Calculated properties

1. Mg₂TaAlB₈ (space group #191): DFT (r2SCAN) net magnetic moment μ 0.0 μ_B/atom
2. Ba₃VO₅ (space group #140): r²SCAN+U (remark: the magnetic order is undecided) net magnetic moment μ 0.0 μ_B/atom
3. ZnB₂Se₄ (space group #121): r²SCAN+rVV10 net magnetic moment μ 0.0 μ_B/atom
4. TbZnSn (space group #194): DFT (r2SCAN) (remark: 4f moments left out) net magnetic moment μ 0.0 μ_B/atom
5. ZnIn₂SnAs₄ (space group #82): r²SCAN+rVV10 net magnetic moment μ 0.0 μ_B/atom
6. Cd₃SiP₂S₂ (space group #115): DFT (r2SCAN) net magnetic moment μ 0.0 μ_B/atom
7. AgInGa (space group #69): DFT (r2SCAN) net magnetic moment μ 0.0 μ_B/atom
8. ZrAsSe (space group Immm): rev-vdW-DF2 net magnetic moment μ 0.0 μ_B/atom
9. NaCaLa(O₂)F₄ (space group #8): DFT (PBEsol) net magnetic moment μ 0.0 μ_B/atom
10. Ca₂YC₆ (space group #139): DFT (r2SCAN) net magnetic moment μ 0.0 μ_B/atom
11. RaNiO3 (space group R-3m): r²SCAN+U (remark: the magnetic order is undecided) net magnetic moment μ 0.0 μ_B/atom
12. L21 Cu₂HfAl: DFT (PBEsol) net magnetic moment μ 0.0 μ_B/atom
13. BaReOs3Si4 (space group Cm): DFT (r2SCAN) net magnetic moment μ 0.0 μ_B/atom
14. spinel MgFe₂O₄: r²SCAN+U net magnetic moment μ 0.0 μ_B/atom [measured: saturation moment per atom 0.157 μB (spinel)]
15. RhWO₄ (space group #65): r²SCAN+U net magnetic moment μ 0.0 μ_B/atom
16. YW2Si2C (space group P4/mmm): DFT (r2SCAN) net magnetic moment μ 0.0 μ_B/atom